compound  space group  case  functional  remark  result
rearranged OH-bearing amorphous SiO2 surface at an adsorbed HCl coverage of 4.1 nm⁻²  -  removal of one surface atom as H2O(g), 1.45 nm² cell  HSE06//r2SCAN+rVV10  not checked against measurements; a rebuilt layer, which a real surface needn't reach; an upper bound; one patch of a glass that a learned potential made  removal energy (at the easiest site found, with any ligands taken from the surface) 0.77 eV
free film of polar orthorhombic (Pmn21) HfO2  -  with water at a chemical potential of -1.5 eV from a free molecule's energy at 0 K, from bulk and surface energies alone  r2SCAN+rVV10  this method missed its lab check; rough under about 2 nm  thickness below which it is more stable than the monoclinic (P21/c) phase (at that phase's density) 0.58 nm
zinc-blende GeSi  F-43m  Sn on Si's site, ordered model, neutral, 1e20 defects/cm³  HSE06 (partly with r2SCAN force constants) + T-matrix and Boltzmann transport  the same calculation in r2SCAN missed its lab check; the real, disordered material conducts heat much less well  mean phonon-defect scattering rate from the force-constant change alone (0.5 THz) 0.0011 ns⁻¹; mean phonon-defect scattering rate from the force-constant change alone (1 THz) 0.018 ns⁻¹; mean phonon-defect scattering rate from the force-constant change alone (1.5 THz) 0.12 ns⁻¹; mean phonon-defect scattering rate from the force-constant change alone (2 THz) 0.72 ns⁻¹; mean phonon-defect scattering rate from the force-constant change alone (3 THz) 28 ns⁻¹; mean phonon-defect scattering rate from the force-constant change alone (4 THz) 15 ns⁻¹
Σ99 (557)[1-10] symmetric tilt grain boundary in diamond-cubic Si  -  -  DFT (r2SCAN)  not checked against measurements; a lower structure may exist; may depend on the cell's size  work of separation to the crystal's plain, relaxed faces 2.57 J/m²
Li2CdGe  Fm-3m  r2SCAN structure  r2SCAN + spin-orbit coupling + Boltzmann transport with a constant mean free path  the same calculation in r2SCAN missed its lab check; the lattice has imaginary phonons at 295 K in one or more functionals; the mean Hall coefficient's sign depends on the scattering that is assumed  ordinary weak-field Hall coefficient at 295 K (negative if electron-like) 0.520 ×10⁻¹⁰ m³/C
wz-AlN with a cation-site Y concentration of 33.3%  -  (0001) film at -3% biaxial strain, one quasi-random Al32Y16N48 cell  r2SCAN+rVV10  -  effective coordination number of Al 3.9; mean bond length of Al 1.902 Å; effective coordination number of Y 4.0; mean bond length of Y 2.208 Å; effective coordination number of N 3.4; mean bond length of N 1.945 Å
TiO2 crystallized in the anatase phase  -  (001) film strained 50% of the way to the lattice of SrVO3, space group I41/amd  DD-PBE0 on r2SCAN+rVV10 geometries  not checked against measurements  calculated band gap 3.43 eV
H2SO4-promoted Si–N hydrolysis of the silicon nitride model cluster Si(NH2)2(OH)-NHSiH3 in water  -  3 further explicit waters, etchant at 1 mol/L, its parts already together, associative path  ωB97M-V/C-PCM//B3LYP-D4  this method missed its lab check  Gibbs energy of the reactant complex relative to the separated reactants (25 °C) -25.0 kJ/mol; Gibbs energy of the first transition state relative to the separated reactants (Si-O forms, 25 °C) -22.4 kJ/mol; Gibbs energy of the first intermediate relative to the separated reactants (adduct, 25 °C) -47.8 kJ/mol; Gibbs energy of the second intermediate relative to the separated reactants (adduct, 25 °C) -87.0 kJ/mol; Gibbs energy of the third transition state relative to the separated reactants (H transfer, 25 °C) -41.8 kJ/mol; Gibbs energy of the third intermediate relative to the separated reactants (adduct, 25 °C) -64.1 kJ/mol